Calculated properties

| Compound | Symmetry | System | Theory | EA [eV] | experimental value |
|---|---|---|---|---|---|
| layered hexagonal aluminum nitride | P63/mmc | (10-10) surface plane, d_slab = 8.6 Å | PBE+D3(BJ) | 3.02 | AlN (P63mc): electron affinity = 1.9 eV |
| zinc-blende GaAs | F-43m | (110) surface, 12.2 Å film | RPBE | 4.04 | electron affinity = 4.07 eV (single crystal, (110) face, photoelectric threshold minus gap) |